formula, space group, case, functional, result, lab value
rhombohedral BaTiO3, -, under uniaxial strain of -1% in the [0001] direction, r²SCAN, "calculated direct gap E_g,dir 3.444 eV", "unstrained BaTiO3 (tetragonal, P4mm): smallest direct gap 3.13 eV (single crystal, 298 K, from k^2 extrapolation, optical absorption edge)"
In3Al2P5, I-4m2, -, MACE-MPA-0+D3(BJ) (machine-learned potential), atomic volume 23 Å³ per atom, -
LiO4Br, -, nanosheet, HSE, E_vac − E_VBM 9.6 eV, -
AuInSSe, R3m, -, PBE+D3, average DOS within approximately ±0.2 eV of the Fermi level 0.491 states/eV per atom; average v_F 5.235 10⁵ m/s, -
Sb2PCl, P3m1, at 6 GPa, PET-OMat-S (machine-learned potential), atomic volume 23 Å³ per atom, -
rutile TiO2, -, under uniaxial strain of -1% in the [001] direction, GFN1-xTB (tight binding), lowest ω_opt(Γ) (< 0 if imaginary) -160.0 cm^-1, -
Sn2GeSiO8, P2/m, +1.5% (001) biaxial strain, revPBE+D3(BJ), hole effective mass (harmonic mean over directions) 1.975 mₑ; E_strain 4.338 meV per atom; mean biaxial stress (tension positive) 4.425 GPa, -
HfNb5C3N3, Cm, -, r²SCAN, average DOS within approximately ±0.4 eV of the Fermi level 0.336 states/eV per atom, -